First-principles data

| Compound | Symmetry | Functional | Remark | E_mix (ref. SrSbO3 and SrAsO3, both C2/m) [meV/atom] |
|---|---|---|---|---|
| Sr2SbAsO6 | C2/m | r2SCAN | doubtful: the cell and its end members may not have kept one structure | -14.07 |